DFT results

Calculations on tetragonal Ag2CuAu2 (I4mm, #107) with AM05 (remark: doubtful) yield a density of states within about 0.2 eV of the Fermi level of 0.255 states/eV per atom.
With OFR2, we obtain for rhombohedral CeNi (R-3m, #166) a density of states within about 0.2 eV of the Fermi level of 1.730 states/eV per atom, a mean Fermi velocity of 2.609 10⁵ m/s and an energy relative to the Cmcm structure of 444.5 meV/atom.
Calculations on Mo5Cr (C2/m) (-1% uniaxial strain along [010]) with OFR2 yield a density of states within about 0.2 eV of the Fermi level of 0.623 states/eV per atom.
Calculations on tetragonal CrFe5Pd2 (I4/mmm, #139) with rVV10 (remark: doubtful) yield a density of states within about 0.2 eV of the Fermi level of 1.067 states/eV per atom, a spin polarisation near the Fermi level of -30.35 %, a shear modulus (Hill average) of 74.46 GPa, a Young's modulus (Hill average) of 183.0 GPa, an elastic constant C11 of 156.6 GPa and an elastic constant C12 of 65.32 GPa.